Simulation summary

Mn1 Se4 Tb2 in No. 227
functional: HSE06
remark: 4f levels left out
calculated VBM–CBM gap: 1.94 eV

Ag2 Mg1 S4 Si1 in No. 7
functional: r2SCANh
calculated VBM–CBM gap: 3.14 eV

Hg1 Mg1 Se2 in No. 31
functional: r2SCAN
calculated VBM–CBM gap: 0.86 eV

K2Nb3Br9 in C2/m
functional: HSE06
calculated VBM–CBM gap: 1.57 eV

tetragonal Cu$_2$S
functional: HSEsol
calculated VBM–CBM gap: 1.62 eV
experimental value: Cu2S (chalcocite, orthorhombic): band gap 1.2 eV (direct)

Hf1 In1 in No. 123
functional: r2SCAN+rVV10
calculated VBM–CBM gap: 0.00 eV

Be2 Ge1 N4 Si1 in No. 82
functional: G0W0 with spin-orbit coupling
calculated VBM–CBM gap: 5.38 eV

As1 Cu1 S1 Si1 in No. 160
functional: HSE06
calculated VBM–CBM gap: 0.99 eV

Cr3 Mg2 S8 Sc1 in No. 166
functional: HSE06
calculated VBM–CBM gap: 2.63 eV

O5 Y2 Zr1 in No. 14
functional: HSEsol
calculated VBM–CBM gap: 5.56 eV

Ca4GeO6 in R-3c
functional: G0W0 with spin-orbit coupling
calculated VBM–CBM gap: 6.05 eV

Ba1 F1 Ge1 In1 in No. 156
functional: HSE06
calculated VBM–CBM gap: 0.77 eV

Cd3ZnTe4 in P-43m
functional: r2SCAN+rVV10
calculated VBM–CBM gap: 1.29 eV

CuCd2AlTe4 in I-42m
functional: HSE06+D3
calculated VBM–CBM gap: 2.03 eV

Ge1 In4 S4 in No. 205
functional: HSE06
calculated VBM–CBM gap: 2.01 eV

Ca1 O4 Rh2 in No. 62
functional: PBE0
calculated VBM–CBM gap: 3.55 eV